Formula	Space group	System	Method	Remark	Result
Mg2HfN3	C2/m	-	DFT-r2SCAN	the magnetic order is undecided	magnetic moment 0.09 μB/atom
Ca2Mo3O8(101) surface	P-1	-	r2SCAN+U+rVV10	-	γ_surf 1.27 J/m²
fluorite-type cobalt disilicide(111) surface	-	slab: large	DFT-r2SCAN	-	ΔE_H* (r2SCAN) -0.62 eV; ΔE_N* (r2SCAN) 0.32 eV; r2SCAN-calculated ΔΔE_ads(H − N) -0.93 eV
EuTcO3	Pnma	-	DFT-HSE06	-	largest atomic magnetic moment 6.76 μB; μ_0M_s 0.00 T
NbVO5(001) surface	P4/n	slab: large	the study of adsorption in HSE06+D4 (starting from r2SCAN+rVV10's structures)	-	adsorption energy ΔE_H calculated with HSE06+D4 -0.60 eV
Sc3GaB4(0001) surface	P-6m2	-	DFT-r2SCAN	-	γ_surf 1.59 J/m²
In2AlP3	Cmc2_1	-	a search for surface states (r2SCAN)	may differ on a face or cut of like energy	calculated energy depth to which empty surface states extend into the bandgap 0.00 eV; calculated band gap narrowing due to occupied surface states 0.00 eV; calculated energy range of the band gap covered by surface states 0.00 eV
Sr2La2Sc2O7S	Cmmm	-	DFT-r2SCAN	-	ε_∞ (r2SCAN) 4.30